Simulation summary

A 2D slab of BiSbSTe₂ [R3m] (2 monolayers) was studied in PBE, where its electron band mass equals 0.09 mₑ.
Within r²SCAN+D3(BJ), In4TeSe2S [Cm] is found to have an electron band mass of 0.14 mₑ.
Within PBE+D3(BJ), SnPtS₄ [P2/m] is found to have an electron band mass of 0.49 mₑ.
Bi4PO4Cl [C2/m] was studied in PBE, where its electron band mass equals 0.17 mₑ.
A sheet of ZrSn2Se6 was studied in PBEsol (remark: doubtful: the gap is so narrow that the bands may be inverted), where its electron band mass equals 0.43 mₑ.
ordered WSe₀.₅Te₁.₅ [C2/m] was studied in PBEsol, where its electron band mass equals 0.44 mₑ.
1T-SnSe2 [P-3m1] was studied in PBE+D3, where its electron band mass equals 0.28 mₑ. Measurements on it find an electron mass of 2.9 m_e (trigonal, density-of-states).
A 2D slab of ordered GaTe₀.₅Se₀.₅ [Cm] (2 monolayers) was studied in PBE+D3(BJ), where its electron band mass equals 0.26 mₑ.
Cd4STeSe2 [Pm] was studied in LDA, where its electron band mass equals 0.05 mₑ.
MgZnSnGeN4 [P1] was studied in PBE, where its electron band mass equals 0.15 mₑ.
A sheet of GaS [P-6m2] (2 layers) was studied in LDA, where its electron band mass equals 0.52 mₑ.
Within GLLB-SC, a 2D slab of ZrNBr [Pmmn] (2 monolayers) is found to have an electron band mass of 0.40 mₑ.
Within AM05, NaLi₃PbO₄ [P-1] is found to have an electron band mass of 0.38 mₑ.
Within PBEsol, ordered Mg₀.₅Cd₀.₅Te₀.₅Se₀.₅ [I2₁2₁2₁] is found to have an electron band mass of 0.13 mₑ.
Within PBE, a 2D slab of HfSSe [Cm] (thickness 1 layer) (remark: doubtful) is found to have an electron band mass of 0.39 mₑ.
Within PBE+D3(BJ), a sheet of Ga2SeS [Cm] (4 layers) is found to have an electron band mass of 0.19 mₑ.